First-principles data

compound  case  theory  remark  result
SrTiO3 with an amorphous structure  reaction Ti-O + HF → Ti-F + H-O of one molecule with one Ti-O bond, for one 1.8 Å Ti–O bond chosen for a low-energy transition state, attacked Ti bonded to 5 O, leaving O bonded to 1 Ti and 3 Sr at 100°, 100° and 106° to that bond  r2SCAN+rVV10  this method missed its lab check on reaction energies; a learned potential made the glass; other bonds change too; the search is unsure in glasses with a metal; the molecule falls apart with no barrier; the attacked bond doesn't fully break  E(product) − E(empty glass) − E(free molecule) -1.72 eV
dissociation of adsorbed C2H2 into 2 CH* on Al/Co-terminated CoAl(110) precovered with 4.4 AlCl nm⁻²  simulation cell of 0.91 nm² in the surface plane  rev-vdW-DF2  not checked against measurements  ΔE_rxn (species adsorbed separately) 0.42 eV